We ran DFT-r2SCAN on interstitial H near the interface of SiO2 on the polar faces of Al0.25Ga0.75N (3.6 Å into the amorphous SiO2 from interface 2, the N face, (000-1), of Al0.25Ga0.75N against SiO2, bonded to 1 O at charge +1, bonded to 1 Ga at charge -1) (remark: one site in one model; includes a wider rearrangement of the stack; the same calculation in HSE06 missed its lab check) and found that its transition level above valence band of Al0.25Ga0.75N (+1/-1) is 2.63 eV.
When a near-interface interstitial O atom in the Al$_{2}$O$_{3}$-on-Al$_{0.25}$Ga$_{0.75}$N(0001) stack (0.9 Å into the amorphous Al2O3 from interface 1, the Ga face, (0001), of Al0.25Ga0.75N against Al2O3, bonded to 3 Al at charge +1, bonded to 3 Al at charge -2) is calculated with TASK (remark: one site in one model; a metastable level in HSE06; the defect moves or rebonds away from this site; the same calculation in HSE06 missed its lab check), the transition level above valence band of Al0.25Ga0.75N (0/-1) is 1.10 eV.